When an O vacancy with added 2 F near the interface of Al2O3 on As-terminated GaAs(001) (1.8 Å into the amorphous Al2O3 from interface 1, the upper As-terminated (001) face of GaAs against Al2O3) is calculated with DFT-r2SCAN (remark: one site in one model; not checked against measurements), the passivation reaction energy relative to F2 molecules, with the Fermi level at GaAs midgap (negative if exothermic) is -10.21 eV and the passivation reaction energy (negative if exothermic) from 2 HF, releasing H2 (Fermi level at mid-gap of GaAs) is -4.58 eV.

We ran DFT-HSE06 on a •N≡Ga2Al dangling bond with an added F, near the interface of Si3N4 on polar-face Al0.25Ga0.75N (1.1 Å deep in Al0.25Ga0.75N, interface 2, N-face (000-1) Al0.25Ga0.75N/Si3N4) (remark: one site in one model; the site was built around H, so may be tight; a lower structure may be missing; the passivant doesn't stay bonded at the defect; the defect moves or rebonds away from this site; its depth differs with its charge; not checked against measurements) and found that its passivation reaction energy relative to F2 molecules, with the Fermi level at Al0.25Ga0.75N midgap (negative if exothermic) is -2.10 eV and its HF-based passivation reaction energy with 1/2 H2 by-product (negative if exothermic), Fermi energy at mid-gap of Al0.25Ga0.75N is 0.80 eV.